Computed values

| crystal | space group | case | method | γ$_{surf}$ [J/m^2] |
|---|---|---|---|---|
| Mo$_2$CoNiSi$_2$ | R3m | (11$\bar{2}$0) facet, thickness t = 7.7 Å | PET-OMat-S (machine-learned potential) | 1.73 |